crystal & case & method & remark & core-level Br 3d5/2 binding energy (from the vacuum level of the adsorbate-free surface, calibrated to one measured line) [eV] \\
\hline
OH-terminated α-cristobalite SiO$_{2}$(101) bearing 4.9 single Si–OH groups per square nanometer & Br atom (in Br2Sb; bonded to Sb; one of 2 alike) of the adsorbed product of the step O-H* + SbBr3 → O-SbBr2* + HBr, adsorbed at an areal density of 0.61/nm² & HSE06 ΔSCF on r2SCAN+rVV10 geometries & its lab check passed, but had no case like this; the product may have lower forms; less sure, as electrons probably drifted into a level that the hole pulls down & 74.91 \\
hydroxylated α-Al2O3(0001), with 15.3 bridging OH per nm² & Br atom (in AlBr2; bonded to Al; accepting an H bond from O; one of 2 alike) of the adsorbed product of the step O-H* + AlBr3 → O-AlBr2* + HBr, coverage 0.73 per nm² & PBEsol ΔSCF on r2SCAN+rVV10 geometries & its lab check passed, but had no case like this; the product may have lower forms & 72.64 \\
hydroxylated m-ZrO$_{2}$($\bar{1}$11) at a bridging OH coverage of 4.5 nm⁻² & Br atom (bonded to Hf; one of 2 alike) of intact adsorbed HfBr4, adsorbed at an areal density of 0.75/nm² & r2SCAN ΔSCF on r2SCAN+rVV10 geometries & its lab check passed, but had no case like this; a bond of the surface opens & 73.16 \\